Computed values

Calculations on In<sub>3</sub>GaO<sub>6</sub> (space group R3) with DFT-PBEsol yield a lattice constant a of 5.392 Å, a lattice constant c of 14.23 Å, a density of 7.093 g/cm³ and a mean distance to the nearest neighbour of 2.050 Å.

Calculations on Cd<sub>2</sub>SSe (space group P3m1) with DFT-PBEsol yield a lowest optical phonon at the zone centre (negative if imaginary) of 37.00 cm⁻¹.